Crystal; Case; Functional; Remark; Result
adsorbate-free Mo(110); "Si atom (in SiH2; bonded to 2 H, and to 4 Mo of the surface) of the adsorbed product of the step SiH2Cl* → SiH2* + Cl* (earlier: SiH2Cl2 dissociates at its bond to Cl), surface concentration Γ = 0.89 nm⁻²"; RPBE ΔSCF on r2SCAN+rVV10 geometries; "its lab check passed, but had no case like this; the product may have lower forms"; core-level Si 2p3/2 binding energy (from the Fermi level, calibrated to one measured line) 99.20 eV
bare CoSi2(111), ending in a Si-Co-Si trilayer; "surface Si atom (bonded to H, 3 Co and 2 Si; level with the adsorbate-free surface's top heavy atom) beside reacted H2 (split into 2 × H (on Co and Si)), coverage 0.91 per nm²"; r2SCAN ΔSCF on r2SCAN+rVV10 geometries; "its lab check passed, but had no case like this; other products may be lower"; "core-level Si 2p3/2 binding energy (from the Fermi level, calibrated to one measured line) 98.90 eV; core-level Si 2p3/2 binding-energy shift (relative to the substrate's own line) -0.49 eV; initial-state part of the Si 2p3/2 shift (relative to the substrate's own line) -0.27 eV; final-state (screening) part of the Si 2p3/2 shift (relative to the substrate's own line) -0.22 eV"
Si3N4 (amorphous, 4.3 NH2 + 4.3 NH per nm²); "surface Si atom (bonded to 4 N; 3.6 Å below the adsorbate-free surface's top heavy atom) beside intact adsorbed ZrCp(NMe2)3, surface concentration Γ = 0.86 nm⁻²"; r2SCAN ΔSCF on r2SCAN+rVV10 geometries; "its lab check passed, but had no case like this; one small patch, and a learned potential made the glass; the surface is metastable, as it has a lower form; partly dissociated, with a bond stretched by over 18%; a bond of the surface opens"; "core-level Si 2p3/2 binding energy (from the vacuum level of the adsorbate-free surface, calibrated to one measured line) 105.28 eV; core-level Si 2p3/2 binding-energy shift (relative to the substrate's own line) 0.05 eV; initial-state part of the Si 2p3/2 shift (relative to the substrate's own line) 0.11 eV; final-state (screening) part of the Si 2p3/2 shift (relative to the substrate's own line) -0.06 eV"
bare, unpassivated NiSi(010) (space group No. 62, Pnma setting, b shortest); "surface Si atom (bonded to H, 4 Ni and Si; 0.1 Å above the adsorbate-free surface's top heavy atom) beside reacted GeH4 (split into GeH3 (on Ni and Si) and H (on Si)), surface concentration Γ = 0.89 nm⁻²"; PBEsol ΔSCF on r2SCAN+rVV10 geometries; "its lab check passed, but had no case like this; the thin slab distorts; the surface is metastable, as it has a lower form; other products may be lower"; "core-level Si 2p3/2 binding energy (from the Fermi level, calibrated to one measured line) 99.36 eV; core-level Si 2p3/2 binding-energy shift (relative to the substrate's own line) -0.40 eV"
dried a-SiO2 with strained, exposed Si atoms and 1.4 free OH groups per nm²; "surface Si atom (bonded to 4 O, and to O of the adsorbate; 1.0 Å below the adsorbate-free surface's top heavy atom) beside intact adsorbed H2O2, surface concentration Γ = 0.69 nm⁻²"; PBEsol ΔSCF on r2SCAN+rVV10 geometries; "its lab check passed, but had no case like this; one small patch, and a learned potential made the glass; the surface is metastable, as it has a lower form"; "core-level Si 2p3/2 binding energy (from the vacuum level of the adsorbate-free surface, calibrated to one measured line) 109.23 eV; core-level Si 2p3/2 binding-energy shift (relative to the substrate's own line) 0.66 eV"
pristine p(2×2)-reconstructed Si(100) with buckled dimers; "surface Si atom (bonded to 3 Si, and to C of the adsorbate; 0.3 Å below the adsorbate-free surface's top heavy atom; one of 4 alike) beside intact adsorbed thiophene, surface concentration Γ = 0.85 nm⁻²"; PBEsol ΔSCF on r2SCAN+rVV10 geometries; its lab check passed, but had no case like this; "core-level Si 2p3/2 binding energy (from the vacuum level of the adsorbate-free surface, calibrated to one measured line) 104.35 eV; core-level Si 2p3/2 binding-energy shift (relative to the substrate's own line) 0.01 eV"
amorphous InGaZnO4 surface at a coverage of 6.9 OH per nm²; Si atom (bonded to 3 H and N, and to O of the surface) of intact adsorbed SiH3(NMe2), surface concentration Γ = 0.86 nm⁻²; r2SCAN ΔSCF on r2SCAN+rVV10 geometries; "its lab check passed, but had no case like this; one small patch, and a learned potential made the glass; the surface is metastable, as it has a lower form; partly dissociated, with a bond stretched by over 18%"; core-level Si 2p3/2 binding energy (from the vacuum level of the adsorbate-free surface, calibrated to one measured line) 105.82 eV
hydroxylated (-111) face of monoclinic-phase ZrO2 bearing 4.5 bridging OH groups per square nanometer; Si atom (bonded to 3 C and Cl) of intact adsorbed SiMe3Cl, surface concentration Γ = 0.75 nm⁻²; PBEsol ΔSCF on r2SCAN+rVV10 geometries; "its lab check passed, but had no case like this; at best metastable, as a reacted form is lower"; core-level Si 2p3/2 binding energy (from the vacuum level of the adsorbate-free surface, calibrated to one measured line) 106.35 eV
bare MgO(100); Si atom (bonded to 4 Cl, and to O of the surface) of intact adsorbed SiCl4, coverage 0.71 per nm²; r2SCAN ΔSCF on r2SCAN+rVV10 geometries; "its lab check passed, but had no case like this; a bond of the surface opens"; core-level Si 2p3/2 binding energy (from the vacuum level of the adsorbate-free surface, calibrated to one measured line) 107.97 eV
adsorbate-free Ir(111); "Si atom (in ClSi; bonded to Cl, and to 3 Ir of the surface) of reacted SiCl2 (split into ClSi (on Ir) and Cl (on Ir)), surface concentration Γ = 0.98 nm⁻²"; r2SCAN ΔSCF on r2SCAN+rVV10 geometries; "its lab check passed, but had no case like this; other products may be lower"; core-level Si 2p3/2 binding energy (from the Fermi level, calibrated to one measured line) 99.81 eV
amorphous Al2O3 with a surface fluorine density of 7.2 nm⁻²; Si atom (bonded to 3 H and N) of intact adsorbed SiH3(NiPr2), surface concentration Γ = 0.90 nm⁻²; PBEsol ΔSCF on r2SCAN+rVV10 geometries; "its lab check passed, but had no case like this; one small patch, and a learned potential made the glass; the surface is metastable, as it has a lower form; a bond of the surface opens"; core-level Si 2p3/2 binding energy (from the vacuum level of the adsorbate-free surface, calibrated to one measured line) 107.69 eV
Si0.5Ge0.5(100)-(2×1):H with one H per dimer atom; "surface Si atom (bonded to 2 Si and Ge, and to F of the adsorbate; 2.9 Å below the adsorbate-free surface's top heavy atom) beside reacted ClF3 (split into Cl (on Si) and 3 × F (on Si)), surface concentration Γ = 0.82 nm⁻²"; HSE06 ΔSCF on r2SCAN+rVV10 geometries; "one random arrangement of the alloy; other products may be lower"; "core-level Si 2p3/2 binding energy (from the vacuum level of the adsorbate-free surface, calibrated to one measured line) 105.05 eV; core-level Si 2p3/2 binding-energy shift (relative to the substrate's own line) 1.05 eV"